1. amorphous InGaZnO4, Zn atom (with a share of the trapped electrons; neighbours O at 2.06, 2.16, 2.17 and 2.26 Å; nearest metal Ga at 2.60 Å; 1.94 Å from the defect) at an O vacancy holding one H (charge -1; as H on metal; the missing O was bonded to 2 Ga and 1 Zn; nearest metals Ga at 1.4 Å, Zn at 1.9 Å, Ga at 2.3 Å, Ga at 3.0 Å and Zn at 3.4 Å): LAK ΔSCF on r2SCAN geometries (remark: not checked against measurements; a learned potential made the glass; it may ionize in a larger cell; metals trap two of the electrons, and in HSE06 such forms are almost never as stable as charge +1; without the cell's charged background, about 0.2 eV higher per unit of positive charge) core-level Zn 2p binding-energy shift (relative to its element's mean in the defect-free film) -0.49 eV
2. amorphous In-Ga-Zn oxide (In:Ga:Zn = 1:3:6), Zn atom (neighbours O at 1.89, 1.98, 2.01 and 2.48 Å; nearest metal Ga at 2.90 Å; 3.95 Å from the defect) at interstitial H (charge +1; as a hydroxyl; nearest metals Ga at 2.4 Å, Zn at 2.6 Å, Zn at 2.6 Å, Ga at 2.8 Å and Zn at 3.1 Å): HSE06 ΔSCF on r2SCAN geometries (remark: not checked against measurements; a learned potential made the glass; without the cell's charged background, about 0.2 eV higher per unit of positive charge) core-level Zn 2p binding-energy shift (relative to its element's mean in the defect-free film) 1.04 eV
3. a-Ga-Zn-O (cation ratio Ga:Zn = 1:5), Zn atom (neighbours O at 1.87, 1.93 and 1.96 Å; nearest metal Zn at 2.72 Å; 2.69 Å from the defect) at an O vacancy (charge +2; the missing O was bonded to 4 Zn; nearest metals Zn at 2.1 Å, Zn at 2.6 Å, Zn at 2.7 Å, Zn at 2.8 Å and Zn at 3.4 Å): LAK ΔSCF on r2SCAN geometries (remark: not checked against measurements; a learned potential made the glass; without the cell's charged background, about 0.2 eV higher per unit of positive charge) core-level Zn 2p binding-energy shift (relative to its element's mean in the defect-free film) 0.85 eV
4. amorphous indium gallium zinc oxide with an atomic ratio of In:Ga:Zn = 1:1:4, Zn atom (neighbours O at 1.90 and 1.92 Å; H at 1.60 Å; nearest metal Zn at 2.98 Å; 1.6 Å from the defect) at an O vacancy with one H 3.0 Å away (charge -1; as H on metal; the missing O was bonded to 1 In and 2 Zn; the metals nearest to the vacant site are In at 1.5 Å, Zn at 1.7 Å, Zn at 2.6 Å, Ga at 3.1 Å and Zn at 3.1 Å): r2SCAN ΔSCF (remark: not checked against measurements; a learned potential made the glass; metals trap two of the electrons, and in HSE06 such forms are almost never as stable as charge +1; without the cell's charged background, about 0.2 eV higher per unit of positive charge) core-level Zn 2p binding-energy shift (relative to its element's mean in the defect-free film) 0.39 eV
5. amorphous In-Ga-Zn oxide (In:Ga:Zn = 2:1:3), Zn atom (neighbours O at 1.96, 2.04, 2.04 and 2.05 Å; nearest metal In at 3.07 Å; 2.5 Å from the defect) at interstitial H (charge +1; as a hydroxyl; nearest metals Zn at 2.5 Å, Zn at 2.5 Å, Zn at 2.6 Å, In at 2.7 Å and In at 3.2 Å): HSE06 ΔSCF on r2SCAN geometries (remark: not checked against measurements; a learned potential made the glass; includes a lasting rearrangement of the glass; without the cell's charged background, about 0.2 eV higher per unit of positive charge) core-level Zn 2p binding-energy shift (relative to its element's mean in the defect-free film) 0.62 eV
6. amorphous indium gallium zinc oxide with an atomic ratio of In:Ga:Zn = 5:1:6, Zn atom (neighbours O at 1.84, 1.88 and 1.89 Å; nearest metal Zn at 2.94 Å; 2.34 Å from the defect) at an O vacancy (charge +2; the missing O was bonded to 1 In and 3 Zn; nearest metals Zn at 2.2 Å, In at 2.3 Å, Zn at 2.3 Å, Zn at 2.9 Å and Zn at 3.7 Å): r2SCAN ΔSCF (remark: not checked against measurements; a learned potential made the glass; includes a lasting rearrangement of the glass; without the cell's charged background, about 0.2 eV higher per unit of positive charge) core-level Zn 2p binding-energy shift (relative to its element's mean in the defect-free film) 0.94 eV
7. amorphous Al2O3 film on amorphous InGaZn4O7, Zn atom (bonded to 3 O at 2.03 to 2.10 Å and 1 C at 2.05 Å; bonded to the added C; 1.1 Å into the amorphous InGaZn4O7 from the interface) at C on O's site with added H (charge -1; 1.6 Å into the amorphous InGaZn4O7 from the interface) in a stack: r2SCAN ΔSCF on HSE06 geometries (remark: atoms' shifts narrowly missed their lab check; one small model of the interface) core-level Zn 2p binding-energy shift (relative to the same atom without the defect) -0.55 eV
8. amorphous Al2O3 film on amorphous In3GaZn2O8, Zn atom (bonded to 4 O at 1.90 to 2.12 Å; 4.5 Å from the defect's centre; 3.6 Å into the amorphous In3GaZn2O8 from the interface) at an O vacancy (charge 0; 1.1 Å into the amorphous In3GaZn2O8 from the interface) in a stack: PBEsol ΔSCF on HSE06 geometries (remark: atoms' shifts narrowly missed their lab check; one small model of the interface; includes a wider rearrangement of the stack; atoms move off their sites) core-level Zn 2p binding-energy shift (relative to the same atom without the defect) -0.07 eV, initial-state part of the Zn 2p shift (relative to the same atom without the defect) 0.04 eV, final-state (screening) part of the Zn 2p shift (relative to the same atom without the defect) -0.11 eV
9. amorphous Al2O3 film on amorphous InGa3Zn2O8, Zn atom (bonded to 3 O at 1.98 to 2.23 Å and 1 Ga at 2.56 Å; 1.5 Å from the defect's centre; 6.5 Å into the amorphous InGa3Zn2O8 from the interface) at an O vacancy (charge 0; 6.5 Å into the amorphous InGa3Zn2O8 from the interface) in a stack: PBEsol ΔSCF on HSE06 geometries (remark: atoms' shifts narrowly missed their lab check; one small model of the interface) core-level Zn 2p binding-energy shift (relative to the mean line inside the amorphous InGa3Zn2O8 without the defect) 0.13 eV, initial-state part of the Zn 2p shift (relative to the mean line inside the amorphous InGa3Zn2O8 without the defect) 0.72 eV, final-state (screening) part of the Zn 2p shift (relative to the mean line inside the amorphous InGa3Zn2O8 without the defect) -0.59 eV
10. amorphous indium gallium zinc oxide with an atomic ratio of In:Ga:Zn = 2:3:1, Zn atom (with a share of the trapped electrons; neighbours O at 1.90, 1.96 and 2.08 Å; nearest metal Zn at 2.62 Å; 3.04 Å from the defect) at interstitial H (charge -1; as a hydroxyl; nearest metals Ga at 2.3 Å, In at 2.8 Å, In at 2.8 Å, In at 2.9 Å and Ga at 2.9 Å): r2SCAN ΔSCF (remark: not checked against measurements; a learned potential made the glass; metals trap two of the electrons, and in HSE06 such forms are almost never as stable as charge +1; includes a lasting rearrangement of the glass; without the cell's charged background, about 0.2 eV higher per unit of positive charge) core-level Zn 2p binding-energy shift (relative to its element's mean in the defect-free film) 0.21 eV
11. amorphous indium gallium zinc oxide with an atomic ratio of In:Ga:Zn = 4:1:1, Zn atom (neighbours O at 1.86, 1.91, 2.01 and 2.17 Å; nearest metal In at 3.10 Å; 3.87 Å from the defect) at interstitial H (charge +1; as a hydroxyl; nearest metals Ga at 2.7 Å, Ga at 2.7 Å, In at 2.8 Å, In at 2.8 Å and In at 3.0 Å): HSE06 ΔSCF on r2SCAN geometries (remark: not checked against measurements; a learned potential made the glass; without the cell's charged background, about 0.2 eV higher per unit of positive charge) core-level Zn 2p binding-energy shift (relative to its element's mean in the defect-free film) -0.47 eV
12. a-Ga-Zn-O (cation ratio Ga:Zn = 1:1), Zn atom (with a share of the trapped electrons; neighbours O at 1.92, 2.22 and 2.30 Å; nearest metal Zn at 2.39 Å; 1.66 Å from the defect) at an O vacancy holding one H (charge -1; as H on metal; the missing O was bonded to 1 Ga and 3 Zn; nearest metals Zn at 1.7 Å, Ga at 1.7 Å, Zn at 1.8 Å, Zn at 2.1 Å and Zn at 3.7 Å): LAK ΔSCF on r2SCAN geometries (remark: not checked against measurements; a learned potential made the glass; it may ionize in a larger cell; metals trap two of the electrons; without the cell's charged background, about 0.2 eV higher per unit of positive charge) core-level Zn 2p binding-energy shift (relative to its element's mean in the defect-free film) -0.51 eV